DFT results

CdGeO₄Zn [Pmc2₁] was studied in PBEsol, where its lowest optical phonon at the zone centre (negative if imaginary) equals -72.02 cm⁻¹.

Within PET-OMat-S (machine-learned potential), In₂S [Cmcm] ((001) biaxial strain, ε = -4.5%) is found to have a lowest optical phonon at the zone centre (negative if imaginary) of -42.03 cm⁻¹.

YHgNS [R-3m] was studied in rVV10, where its formation energy equals -0.6 eV/atom.

AgTi₄ [I4/mmm] ([100]–[001] shear strain: +1.5%) was studied in HSE06, where its lowest optical phonon at the zone centre (negative if imaginary) equals 102.3 cm⁻¹.

CCr₂LaSi₂ [P4/mmm] was studied in LDA, where its density of states within about 0.2 eV of the Fermi level equals 0.713 states/eV per atom.

MgCd3SeTe2S [Pm] was studied in PBEsol+D3, where its volume equals 29 Å³/atom.

Within r2SCAN, Ta2WVC4 [Cmmm] is found to have a density of 12.80 g/cm³, a mean distance to the nearest neighbour of 2.176 Å, a lattice constant a of 6.189 Å, a lattice constant b of 8.748 Å, a lattice constant c of 3.090 Å and a mean distance from the V site to its 6 nearest neighbours of 2.167 Å.

Within PET-MAD-S 1.6 (machine-learned potential), CNbSiTi [Pmm2] is found to have a formation energy of -0.3 eV/atom.

Al₂B₃P₅ [Imm2] was studied in HSE06 (remark: doubtful: it includes the strain energy of another functional's geometry), where its formation energy equals -0.4 eV/atom.

Au₂MoPt₂ [P-3m1] was studied in r2SCAN (remark: without LO-TO splitting), where its highest zone-center phonon equals 233 cm-1.

AcNaSeTe [R3m] was studied in optB88-vdW, where its formation energy equals -1.6 eV/atom.

CrB-type GeY [Cmcm] was studied in r2SCAN+SOC, where its density of states within about 0.2 eV of the Fermi level equals 0.456 states/eV per atom and its mean Fermi velocity equals 5.001 10⁵ m/s.

Hf₂SSeSnTe₄ [P1] was studied in HSE06+D3(BJ), where its calculated band gap equals 0.0 eV.

O₂Sc [C2/m] (uniaxially strained by +1.5% along [100]) was studied in PBEsol, where its lowest optical phonon at the zone centre (negative if imaginary) equals 196.4 cm⁻¹.

Al₂GaIr₃Rh₃Sc₃ [Imm2] was studied in PBEsol, where its formation energy equals -1.0 eV/atom.

AlCdO₄V [Imma] was studied in PBEsol, where its Poisson's ratio (Hill average) equals 0.361, its longitudinal speed of sound in a polycrystal equals 6.788 km/s, its transverse speed of sound in a polycrystal equals 3.162 km/s and its elastic Debye temperature equals 477.2 K.

AsNaO₄Zn [I-4] was studied in LDA, where its volume equals 14 Å³/atom.

Within r2SCAN+D4+SOC, AcRbTe₂ [P6₃/mmc] is found to have a calculated band gap of 2.0 eV.

B₂BaSe₆Si [P1] was studied in HSE06, where its lattice constant a equals 6.130 Å, its lattice constant b equals 6.243 Å, its lattice constant c equals 6.328 Å, its density equals 4.822 g/cm³ and its mean distance to the nearest neighbour equals 2.222 Å.

CHf₂O [P4/nmm] was studied in GAM, where its formation energy equals -1.0 eV/atom.

Within rVV10, GeS₅Sc₂Sn [R3m] is found to have a volume of 23 Å³/atom.

Within r2SCAN, AlGaIn₄N₆ [Pm] (under uniaxial strain of +2% in the [100] direction, other dimensions fixed) is found to have an energy relative to the unstrained cell of 4.668 meV/atom and a uniaxial stress, positive in tension of 5.326 GPa.

Hg₂InKSe₄ [I222] was studied in HSE06, where its calculated smallest direct gap equals 2.409 eV, its hole mass (harmonic mean over directions) equals 1.351 m_e, its shear modulus (Hill average) equals 7.65 GPa, its Young's modulus (Hill average) equals 19.63 GPa, its Poisson's ratio (Hill average) equals 0.283 and its longitudinal speed of sound in a polycrystal equals 2.131 km/s.

Within r2SCAN, O₄PtSn [P2/m] is found to have a lattice constant a of 4.627 Å, a lattice constant b of 3.206 Å, a lattice constant c of 4.676 Å, a density of 9.046 g/cm³, a mean distance to the nearest neighbour of 2.015 Å and a β of the conventional cell of 90.48 °.